- cesium magnesium zinc arsenide (Cs2MgZnAs2) (space group Ibam): r2SCAN+rVV10 average electron effective mass 0.35 m0
- barium silver magnesium fluoride (BaAgMgF6) (space group C2/m): r2SCAN average electron effective mass 19.00 m0
- C10H12S4 (space group P-1): r2SCAN+rVV10 average electron effective mass 3.50 m0
- Ba2PbTeO6 (space group C2/m): r2SCAN average electron effective mass 0.43 m0